Simulation summary

PBEsol on HSE06 geometries predicts that a pair made of an Y-for-Al substitution and a vacant N site (Y_{Al}–Va_{N}) in AlN (charge 0, spin 1/2, about Cs symmetry, nucleus: N with 4 Al at 1.87 to 1.89 Å, 4.18 Å from the atom with the most spin, mean of 2 alike) has an isotropic hyperfine parameter A_iso of ¹⁴N of 7.80 MHz, a dipolar hyperfine coupling T of ¹⁴N (A∥ = A_iso + 2T) of 1.03 MHz, an e²Qq/h (¹⁴N) of -0.07 MHz and a site spin magnetisation (Voronoi-cell integration) of 0.021 electrons.